- CaHfO2F2(11-20) surface [R3m], t_film = 5.5 Å: PBE ionization potential (IP) 7.1 eV
- W2MoN3 [P-6m2], neutral B at an interstitial site, 24-atom supercell at +2% (0001) epitaxial strain: r2SCAN+SOC DOS near EF (about ±0.4 eV) 0.373 states/eV per atom
- ordered In0.75Ga0.25S [Cm], isolated sheet, 2 layers thick: PBE+D3(BJ) energy of cleavage 0.3 J/m^2
- SbSeBr [Pnma], neutral missing Sb atom, 24-atom cell, μi = μi(pure element): MS2 (remark: doubtful: it includes the strain energy of another functional's geometry) energy of formation 2.3 eV
- HfSiC2 [P3m1]: HSE06@PBE calculated largest energy gap near the Fermi level 1.586 eV, calculated highest occupied to lowest unoccupied eigenvalue gap 1.586 eV
- ordered Zr0.5Ti0.5Si(100) surface [Pmn2_1], t_film = 5.6 Å: PBEsol DOS near EF (about ±0.2 eV) 0.552 states/eV per atom
- AgAuSSe [R3m], (11-20) surface, 8.0 Å film: PBEsol calculated band-gap energy 0.0 eV
- AlInGaPSb2 [P2_1], neutral Sb-on-P antisite defect, 24-atom cell, μi = μi(pure element): LDA (remark: doubtful: it includes the strain energy of another functional's geometry) energy of formation 0.3 eV
- ordered Sn0.5Ge2Si0.5N4 [C2/m], neutral missing N atom (next to 3 Ge and 1 Si), 28-atom simulation cell: r2SCAN average nearest-neighbor outward relaxation at the defect site 0.039 Å, maximum host-atom displacement Δr_max 0.246 Å
- Sr4MoRuO8 [Cmmm]: PBE average volume per atom 14 Å³/atom
- HfZrTi2O8 [Amm2]: PBEsol (remark: doubtful) harmonic average of the effective mass of holes over crystal directions 1.148 m_0
- Cu3PS4 [Pmn2_1], neutral missing Cu atom (site 2 of 2), 32-atom cell, μi = μi(pure element): PBEsol energy of formation 0.5 eV
- B3As2Sb(100) surface [Imm2], t_film = 6.9 Å: HSE06@PBE ionization potential (IP) 5.5 eV
- Cd4YZn11O16 [P1]: PW91 calculated largest energy gap near the Fermi level 0.470 eV, calculated highest occupied to lowest unoccupied eigenvalue gap 0.000 eV
- TaSiC2 [R3m]: PBEsol elastic-constant Debye temperature TD 492.0 K
- CrPtTe2 [P-3m1]: PBEsol (remark: doubtful) a-axis lattice constant 4.183 Å
- LiSbTe2 [R-3m], neutral Li vacancy, under -1% of biaxial strain in the (0001) plane (on the ordered crystal's own axes), 28-atom cell, from the pure elements: r2SCAN (remark: doubtful: it includes the strain energy of another functional's geometry) energy of formation 1.8 eV
- YScAl2N4 [I-4m2]: LDA (remark: doubtful) me* 0.35 m_0
- PtGe2(001) surface [Pnnm], t_film = 5.8 Å: LDA (remark: doubtful) DOS near EF (about ±0.2 eV) 0.452 states/eV per atom
- HfO2(100) surface [Pca2_1], t_film = 7.8 Å: r2SCAN mean NN distance 1.987 Å, film thickness measured between the outermost atomic centers 7.308 Å, shortest nearest-neighbor distance 1.954 Å
- ordered Al0.5In0.25Ga0.25Te0.25Se0.75 [Cm]: HSEsol (remark: doubtful: it includes the strain energy of another functional's geometry) energy of mixing ΔE_mix (reference states: In3GaTeSe3 and Al3GaTeSe3, both in space group Cm) -6.390 meV/atom
- GaAs [P-3m1]: PBE a-axis lattice constant 3.776 Å, c-axis lattice parameter 6.420 Å
- YMo4N5 [P4/mmm], neutral missing N atom (4-fold site), 30-atom simulation cell: PBEsol average nearest-neighbor outward relaxation at the defect site -0.128 Å, maximum host-atom displacement Δr_max 0.256 Å
- AlAs, (10-10)-oriented film, about 14 Å thick, with phosphorus in place of the outermost arsenic: PBEsol ionization potential (IP) 5.5 eV